wurtzite-phase ZnO(0001), hydroxylated at 5.6 bridging OH per nm², with a subsequently adsorbed load of 3.7 HCl per nm², surface unit cell of 1.08 nm² by rev-vdW-DF2//r²SCAN+rVV10 (remark: a rebuilt layer, which a real surface needn't reach; the polar slab has an unscreened field) -> shift of the vacuum level from the unmodified surface (against the potential deep in the slab) 2.19 eV
amorphous Al2O3 surface with an OH density of 7.2 nm⁻², reaction O-H* + Mo(NMe2)4 → O-Mo(NMe2)3* + HNMe2 (Mo(NMe2)4 = tetrakis(dimethylamido)molybdenum) at a full inhibitor layer of acetylacetone (enol) (bound by Hacac + OH* → C5H7O2* + H2O; 3.6 per nm²), 1.11 nm² surface unit cell by optB88-vdW//r²SCAN+rVV10 (remark: not checked against measurements; a surface atom is drawn up, over an unknown barrier; one patch of a glass that a learned potential made; the slab has a lower form) -> reaction energy (from the separated reactants to the adsorbed products) 1.08 eV, reaction energy (from the separated reactants to the separated products) -0.04 eV
CuAu-ordered AlAs2Ga, gold at the gallium position (Au_Ga), ordered phase of the alloy, optimal growth conditions for incorporation, chemical potentials of 0 eV (Au) and -0.83 eV (Ga) relative to their elemental references by r²SCAN with HSE06 band edges (remark: the defect may not keep this charge in a larger cell; not checked against measurements) -> formation energy with Fermi level at valence band top (charge +2) 2.04 eV, formation energy with Fermi level at valence band top (charge +1) 1.74 eV
a-In-Zn-O (cation ratio In:Zn = 1:1), Zn atom (bonded to 4 O at 1.91 to 2.07 Å) (the higher in coupling of 2 such), pristine, quenched model 4 by r2SCAN (remark: such values missed their lab check; a learned potential made the glass) -> quadrupole coupling C_Q of ⁶⁷Zn 20.6 MHz, field-gradient asymmetry η 0.74
amorphous InGaZnO4, O atom (bonded to 2 In and 1 Zn at 1.95 to 2.12 Å), defect-free, quenched sample 2 by r2SCAN (remark: such values missed their lab check; a learned potential made the glass) -> quadrupole coupling C_Q of ¹⁷O 4.65 MHz, field-gradient asymmetry η 0.52
bare Ir(111) slab, C atom (bonded to 2 H and C, and to Ir of the surface; one of 2 alike) of intact adsorbed C2H4, adsorbate coverage of 0.98 per nm² by RPBE ΔSCF on r²SCAN+rVV10 geometries (remark: not checked against measurements) -> core-level C 1s binding-energy shift (relative to C bonded to 2 H and C in gaseous C2H4, after adding the adsorbate-free surface's work function) -2.40 eV
face-centred cubic rhodium with a clean, flat (322) surface, (1×1) surface cell by r2SCAN -> relaxation of the top interlayer spacing (negative if it contracts) -9.9 %
CoI2 on the Al/Co-terminated (110) surface of CoAl by optB88-vdW//rev-vdW-DF2 (remark: the same calculation in rev-vdW-DF2 missed its lab check on binding energies) -> harmonic free energy of adsorption at 10 Pa (200 °C) -2.47 eV, harmonic free energy of adsorption at 10 Pa (300 °C) -2.19 eV, harmonic free energy of adsorption at 10 Pa (400 °C) -1.91 eV
gas-phase reaction Ta(NEt2)5 → TaH(NEt2)4 + EtN=CHMe by transition-state theory on ωB97M(2)//PBE0-D3(BJ) (remark: not checked against measurements) -> log10 of the high-pressure rate constant in s⁻¹ (200 °C) -4.1, log10 of the high-pressure rate constant in s⁻¹ (300 °C) -1.0, log10 of the high-pressure rate constant in s⁻¹ (400 °C) 1.1
4H-CSi, interstitial boron (B_i), N↑ − N↓ equivalent to 0 μB at q = +1 and 1 μB at q = 0, higher-lying local minimum at q = +1 by HSE06 + one-dimensional multiphonon theory (remark: one charge is never the lowest (negative U); other routes probably dominate; such values missed their lab check badly, and real capture can be far faster) -> direct multiphonon capture cross-section at 300 K (electron capture at charge +1) 5.1e-17 cm², direct multiphonon capture cross-section at 150 K (electron capture at charge +1) 7.1e-17 cm², direct multiphonon capture cross-section at 450 K (electron capture at charge +1) 5.5e-17 cm², direct multiphonon capture coefficient at 300 K (electron capture at charge +1) 1e-09 cm³/s, activation energy of the capture cross-section near 300 K (electron capture at charge +1) 0.00 eV
interstitial H in a non-crystalline In-Ga-Zn mixed oxide (In:Ga:Zn = 1:2:1 by moles of metal) by HSE06 (remark: a learned potential made the glass; not checked against measurements; only 14 of 32 sites gave a value; in r2SCAN it would probably ionise first at some sites; a larger cell would probably lower r2SCAN's barrier at some sites) -> standard deviation over sites of the lowest single-hop barrier (charge -1, from H on metal to a hydroxyl) 0.34 eV
cubic O3Y2, oxygen–oxygen complex (O_i–O_i), minimum-energy configuration at every charge state by DD-r²SCAN (remark: the supercell may bias an open shell's anisotropy; not checked against measurements) -> lowest principal value of the elastic dipole (positive if it expands the crystal) (charge +1, Fermi level at the valence band top) 7.5 eV, middle principal value of the elastic dipole (positive if it expands the crystal) (charge +1, Fermi level at the valence band top) 18.3 eV, highest principal value of the elastic dipole (positive if it expands the crystal) (charge +1, Fermi level at the valence band top) 23.1 eV
InF3 (01-12), reaction In(C2H5)* + 2 F* → In vacancy + InF2(C2H5)(g) at a top In atom (originally bonded to 6 F), surface unit cell of 1.17 nm² by HSE06-D3(BJ)//r²SCAN+rVV10 (remark: not checked against measurements; a state may be metastable) -> desorption energy of the etch product 3.81 eV
SiO2 (amorphous), one HF molecule, diffusion bottleneck of a single cell, in an Si10O10 ring, centered 2.52 Å from the closest atom of the guest-free glass, closest contact d(H–O) = 2.42 Å by r²SCAN+rVV10 (remark: not checked against measurements; a learned potential made the glass; a lower path may be missing) -> barrier to permeation (highest point of the easiest path through the glass, relative to the free gas) -0.26 eV, barrier to diffusion (highest point of the easiest path through the glass, relative to the lowest site) 0.22 eV, zero-point correction to the barrier to permeation 0.03 eV
isolated Na⁰–Ge⁰ atom pair, lowest-energy spin-unrestricted solution found by scalar-relativistic r²SCAN -> net number of unpaired spins (0.15 Å apart) 1, net number of unpaired spins (0.2 Å apart) 1, net number of unpaired spins (0.25 Å apart) 1, net number of unpaired spins (0.3 Å apart) 1, net number of unpaired spins (0.35 Å apart) 1, net number of unpaired spins (0.4 Å apart) 1
first transition state in the aqueous oxidation of the Si-Si bond of SiF3-Si(SiH3)3 (a cluster model of silicon) by peracetic acid, 3 further explicit waters, etchant at 1 mol/L, multistep oxidation; at this point: Si-O forms and H transfer by ωB97M-V/SMD//B3LYP-D4 -> Si-Si Wiberg bond order (bond to the leaving group) 0.90, intrinsic atomic orbital charge on the central Si 1.68 e, intrinsic atomic orbital charge on the leaving Si -0.27 e, Si-O Wiberg bond order (forming bond) 0.27